Bi2ZnO4 in C2/m
functional: r2SCAN+rVV10 shifted to the HSE06 gap
refractive index at 589 nm (at 40° from c): 2.34
refractive index at 589 nm (at 18° from a): 2.40
refractive index at 589 nm (along b): 2.52

SrCaCuO2Br2 in I4mm
functional: r2SCAN+rVV10 shifted to the HSE06 gap
refractive index at 589 nm (across c): 2.19
refractive index at 589 nm (along c): 1.87

Cs2PbCrBr6 in I4/mmm
functional: r2SCAN+U+rVV10 shifted to the HSE06 gap
refractive index at 589 nm (across c): 2.33
refractive index at 589 nm (along c): 2.01

Ba2UNpS6 in P21/c
functional: r2SCAN+rVV10 shifted to the HSE06 gap
refractive index at 589 nm (nearly perpendicular to the ab plane): 1.50
refractive index at 589 nm (along b): 1.73
refractive index at 589 nm (at 6° from a): 1.96